DFT results

With LAK on r2SCAN geometries, we obtain for an O atom (bonded to 1 In, 1 Ga and 2 Zn; 2.89 Å from the defect) at interstitial H (charge +1; as a hydroxyl; nearest metals In at 2.5 Å, Ga at 2.6 Å, Ga at 2.7 Å, Zn at 2.7 Å and In at 3.0 Å) in amorphous-phase InGaZnO₄ (remark: such values missed their lab check; a learned potential made the glass) a C_Q(¹⁷O) of 1.72 MHz.